Computed values

YUO4 [#166]
functional: r²SCAN+U
nearest-neighbour U–O distance: 2.13 Å
nearest-neighbour Y–O distance: 2.34 Å

CoPtGe4 [#166]
functional: DFT (r2SCAN)
product of resistivity and electron mean free path along the least favourable axis: 20.2 ×10⁻¹⁶ Ω m²

MnPa2MoO8 [#119]
functional: r²SCAN+U
nearest-neighbour Mo–O distance: 2.19 Å
nearest-neighbour Pa–O distance: 2.27 Å
nearest-neighbour Mn–O distance: 2.30 Å

Fr2KGdAt6 [Fm-3m]
functional: r²SCAN+rVV10
magnetic polarization J: 0.15 T

Tl3MnCl5 [#140]
functional: r²SCAN+U+rVV10
DOS-weighted average of E − E_VBM over occupied Cl 3p states: -2.26 eV

V5S6 [#163]
functional: DFT (r2SCAN)
relative change in magnetic moment per unit volumetric strain, (dM/M)/(dV/V): 0.70
bulk modulus: 89.1 GPa

DyCu4Au [#216]
functional: DFT (r2SCAN)
EFG tensor eigenvalue V_zz for Dy: 0.00 ×10²¹ V/m²
EFG tensor eigenvalue V_zz for Cu: -3.76 ×10²¹ V/m²
asymmetry parameter of the electric field gradient at Cu: 0.00
Cu quadrupolar coupling constant C_Q (absolute value): 20.0 MHz
highest nuclear quadrupole resonance frequency of copper: 10.0 MHz
EFG tensor eigenvalue V_zz for Au: 0.00 ×10²¹ V/m²

V2MnFeIr2Al2 [#115], Mössbauer hyperfine parameters of 193Ir
functional: DFT (r2SCAN)
average isomer shift relative to Ir metal: 1.18 mm/s